Simulation summary

- ZnGa2GeO6 (space group P-6m2): MS2 density of states within about 0.2 eV of the Fermi energy 0.067 states/eV per atom
- SrPtGe3 (space group I4mm), -4.5% biaxial strain in the (001) plane: vdW-DF-cx density of states within about 0.2 eV of the Fermi energy 0.261 states/eV per atom
- MnFe5GeGa (space group Amm2), +0.5% uniaxial strain along [010]: HSE06 density of states within about 0.2 eV of the Fermi energy 0.316 states/eV per atom, spin polarisation of the electronic states near the Fermi level -16.78 %, maximum site-projected spin moment 3.999 Bohr magnetons
- CsCl-type TiRu: SCAN density of states within about 0.2 eV of the Fermi energy 0.207 states/eV per atom, average electron speed at the Fermi level 7.586 10⁵ m/s
- Zr2VFe3 (space group R-3m), spins 120° order: WC density of states within about 0.2 eV of the Fermi energy 1.156 states/eV per atom, maximum site-projected spin moment 0.001 Bohr magnetons
- Mg2LaSmCu4 (space group P-6m2): optB88-vdW+U density of states within about 0.2 eV of the Fermi energy 1.349 states/eV per atom, spin polarisation of the electronic states near the Fermi level 56.25 %, maximum site-projected spin moment 5.430 Bohr magnetons
- FeSnAl (space group I4mm): r2SCAN+SOC density of states within about 0.2 eV of the Fermi energy 0.165 states/eV per atom, maximum site-projected spin moment 1.384 Bohr magnetons, largest magnitude of the atomic orbital moment μL 0.031 Bohr magnetons
- ordered In1.5Al0.5NAs (space group Pmm2): r2SCAN-L density of states within about 0.2 eV of the Fermi energy 0.164 states/eV per atom